(111)-oriented polar orthorhombic Hf$_{0.5}$Zr$_{0.5}$O$_2$ (space group Pca2_1) between short-circuited (0001)-oriented ruthenium electrodes, 6 cation planes thick, ordered alloy, at -1% biaxial strain, hcp Ru strained to fit the film, abrupt single-domain model, polarization counted from cubic fluorite, planes counted from the interface that the polarization points away from
functional: r²SCAN+rVV10
remark: not checked against measurements
DOS at the Fermi level in cation layer 1: 0.086 per eV per cation
DOS at the Fermi level in cation layer 2: 0.0050 per eV per cation
DOS at the Fermi level in cation layer 3: 0.00025 per eV per cation
DOS at the Fermi level in cation layer 4: 0.00031 per eV per cation
DOS at the Fermi level in cation layer 5: 0.0056 per eV per cation
DOS at the Fermi level in cation layer 6: 0.12 per eV per cation